Computed values

| Crystal | Space group | System | Functional | Remark | Result |
|---|---|---|---|---|---|
| Al3N4Y | Cm, no. 8 | Cl_i defect, an ordered alloy | DD-RSH-CAM | this charge state isn't settled | shortest Cl–N bond length, q = +1 1.69 angstrom; shortest Cl–N bond length, q = 0 2.23 angstrom; shortest Cl–Al bond length, q = -1 2.30 angstrom |
| Si2ON2 | Cmc21 | interstitial Cl | DD-RSH-CAM | - | shortest Cl–N bond length, q = +1 1.74 angstrom; shortest Cl–O bond length, q = 0 2.24 angstrom; shortest Cl–O bond length, q = -1 2.65 angstrom |